Computed values

With optB88-vdW//rev-vdW-DF2, we obtain for the surface reaction CH<sub>3</sub>CH* + O* ⟶ CH<sub>3</sub>C* + OH* on the Ir(100) slab (remark: the same calculation in rev-vdW-DF2 missed its lab check; a lower minimum lies just before the saddle) an activation barrier from the separately adsorbed reactants of 0.43 eV.